First-principles data

B2GP-PLYP-D3(BJ)//ωB97X-D3(BJ) predicts that gaseous FeOF2⁺ (quartet, cation of: difluorooxoiron) (remark: the doublet is spin-contaminated, so the true gap may differ much; a ground state's spin is unsure) has an electronic energy of the doublet relative to the quartet of 0.31 eV.
RPBE at r2SCAN's lattice gives an aluminum-for-zinc substitution in monoclinic InGaZnO4 (indium gallium zinc oxide) in P2/m, #10 (Ga and Zn ordered in rows, charge +1, Cs symmetry) a mean distance from Al to 4 O neighbours (for the defect's Al) of 1.817 Å.
harmonic transition-state theory on rev-vdW-DF2 predicts that the surface reaction WCl6_ads → WCl5_ads + Cl_ads on single-crystal W(110) (remark: this method missed its lab check on barriers; it probably has a faster way to split) has a log10 of the forward rate constant in s⁻¹ (200 °C) of 11.3, a log10 of the forward rate constant in s⁻¹ (300 °C) of 11.6, a log10 of the forward rate constant in s⁻¹ (400 °C) of 11.7, a log10 of the backward rate constant in s⁻¹ (300 °C, per site at unit coverages) of -22.3 and a log10 of the reaction probability per collision from the gas (300 °C) of 0.0.
r2SCAN (VASP) gives interstitial Cu at the I3 (T2) stacking fault on (0001) in hexagonal Si (elemental silicon) in P63/mmc, #194 (charge +1) (remark: not checked against measurements) a segregation energy (on the lowest site in or beside the fault, negative if bound) of -0.009 eV.